{"compound": "GaInYN3", "space_group": "C2/m", "method": "DFT-r2SCAN", "average electron effective mass [mₑ]": 0.14}
{"compound": "In3Sc2YN6", "space_group": "P3m1", "system": "+2% equibiaxial strain in (0001), other strain components zero", "method": "DFT-PBEsol", "remark": "doubtful", "average electron effective mass [mₑ]": 0.51}
{"compound": "TaAlC2", "space_group": "P6_3mc", "method": "DFT-PBEsol", "average electron effective mass [mₑ]": 0.44}
{"compound": "K2HF", "space_group": "P4/mmm", "system": "+3% equibiaxial strain in (110), other strain components zero", "method": "DFT-PBEsol", "average electron effective mass [mₑ]": 0.73}
{"compound": "ordered Ge0.25Si0.75O2", "space_group": "Fmm2", "system": "pressurized to 3 GPa", "method": "DFT-PBEsol", "average electron effective mass [mₑ]": 0.63}
{"compound": "ordered Cd0.5Zn0.5S", "space_group": "P-4m2", "system": "at the lattice parameters of CdZnSe2", "method": "DFT-PBEsol", "average electron effective mass [mₑ]": 0.11}
{"compound": "alpha-WO3", "space_group": "P4/ncc", "system": "+3.6% equibiaxial strain in (001), other strain components zero", "method": "DFT-PBEsol", "remark": "doubtful", "average electron effective mass [mₑ]": 0.24, "experiment": "unstrained WO3 (P21/c): electron mass 0.9 m_e (298 K, approximate value)"}
{"compound": "BeSrF4", "space_group": "Pmmn", "method": "RPBE", "average electron effective mass [mₑ]": 0.56}
{"compound": "Ti2LaKO6", "space_group": "Fm-3m", "method": "DFT-PBEsol", "average electron effective mass [mₑ]": 0.54}
{"compound": "K2Te", "space_group": "Fm-3m", "system": "under +4.5% shear between [001] and [110]", "method": "DFT (LDA)", "average electron effective mass [mₑ]": 0.28}
{"compound": "NbTaO5", "space_group": "P2/m", "system": "+2.4% biaxial strain parallel to (001)", "method": "DFT-PBEsol", "average electron effective mass [mₑ]": 1.26}
{"compound": "CeOTe", "space_group": "F-43m", "method": "r²SCAN+D3(BJ)", "remark": "doubtful", "average electron effective mass [mₑ]": 4.35}